beta-tungsten monoboride by DFT-PBEsol (remark: not checked against measurements) → product ρλ of resistivity and mean free path (constant mean free path, along a) 8.38 ×10⁻¹⁶ Ω m², product ρλ of resistivity and mean free path (constant mean free path, along b) 7.38 ×10⁻¹⁶ Ω m², product ρλ of resistivity and mean free path (constant mean free path, along c) 5.68 ×10⁻¹⁶ Ω m², product ρλ of resistivity and mean free path (constant mean free path, averaged over directions) 6.96 ×10⁻¹⁶ Ω m²
Hf1 Ni2 Si2 (I4/mmm), r2SCAN structure by DFT-PBEsol → product ρλ of resistivity and mean free path (constant mean free path, along a) 11.7 ×10⁻¹⁶ Ω m², product ρλ of resistivity and mean free path (constant mean free path, along c) 7.19 ×10⁻¹⁶ Ω m², product ρλ of resistivity and mean free path (constant mean free path, from the conductivity's mean over directions) 9.68 ×10⁻¹⁶ Ω m²